a Ga vacancy near the Al2O3/In0.5Ga0.5As(001) (As-terminated) interface (2.4 Å into the In0.5Ga0.5As from interface 1, the upper As-terminated (001) face of In0.5Ga0.5As against Al2O3, at a site bonded to 4 As) was studied in HISS (remark: one site in one model; the defect moves or rebonds away from this site; includes a wider rearrangement of the stack; not converged with the cell's size; the same calculation in HSE06 missed its lab check), where its ε(+1/-1) − E_VBM, In0.5Ga0.5As equals 0.18 eV.